Computed values

We ran r²SCAN on Fe2SrP4 (I4/mmm) and found that its net magnetic moment μ is 0.00 μ_B/atom.
We ran r²SCAN on In2PdSr (Cmcm) and found that its net magnetic moment μ is 0.00 μ_B/atom.
When Bi2YO4Cl (P4/mmm) is calculated with HSE06+D3, the net magnetic moment μ is 0.00 μ_B/atom.
We ran r²SCAN on CeRb2Br4F2 (C2/m) and found that its net magnetic moment μ is 0.00 μ_B/atom.
When Sn2Ca6Ge (P-62m) is calculated with r²SCAN, the net magnetic moment μ is 0.00 μ_B/atom.
We ran GGA-PBE on ZrBe2H (P-6m2) and found that its net magnetic moment μ is 0.00 μ_B/atom.
We ran r²SCAN+rVV10 on BiAuYb (P6_3mc) and found that its net magnetic moment μ is 0.00 μ_B/atom.
When PdCs2BrF3 (Amm2) is calculated with r²SCAN+rVV10, the net magnetic moment μ is 0.00 μ_B/atom.
When TiCoH4 (I41/amd) is calculated with r²SCAN, the net magnetic moment μ is 0.00 μ_B/atom.
We ran r²SCAN on BaSrRu4As4 (P4/mmm) and found that its net magnetic moment μ is 0.00 μ_B/atom.
When Ni3S2 (P2_1/m) is calculated with r²SCAN (remark: the magnetic order is undecided), the net magnetic moment μ is 0.00 μ_B/atom.
We ran r²SCAN+U on ScCoSrO5 (C2/c) and found that its net magnetic moment μ is 0.50 μ_B/atom.
When RbLu2ScO5 (P3m1) is calculated with r²SCAN+rVV10, the net magnetic moment μ is 0.00 μ_B/atom.
We ran r²SCAN on In4Rh6La (P-6m2) and found that its net magnetic moment μ is 0.00 μ_B/atom.
We ran r²SCAN+rVV10 on Ba3SbI3 (Pmmm) and found that its net magnetic moment μ is 0.00 μ_B/atom.
We ran r²SCAN on Re2Cr2Sr3O12 (R3m) and found that its net magnetic moment μ is 0.21 μ_B/atom.
We ran r²SCAN on Lu3CuAu2In3 (P-62m) and found that its net magnetic moment μ is 0.00 μ_B/atom.
We ran r²SCAN on PtFe4 (R-3m) and found that its net magnetic moment μ is 2.43 μ_B/atom.
When Ni2Co7Y3 (R3m) is calculated with r²SCAN (remark: the magnetic order is undecided), the net magnetic moment μ is 0.00 μ_B/atom.
We ran r²SCAN+U on BaV2Cl6 (P-31m) (remark: the magnetic order is undecided) and found that its net magnetic moment μ is 0.67 μ_B/atom.
When NiCsO2 (C2/c) is calculated with r²SCAN (remark: the magnetic order is undecided), the net magnetic moment μ is 0.25 μ_B/atom.
We ran r²SCAN on Mn7O12 (C2/m) and found that its net magnetic moment μ is 0.26 μ_B/atom.
When Ca2C3 (C2/m) is calculated with r²SCAN, the net magnetic moment μ is 0.00 μ_B/atom.
When U3SbO4 (P4/mmm) is calculated with r²SCAN, the net magnetic moment μ is 0.88 μ_B/atom.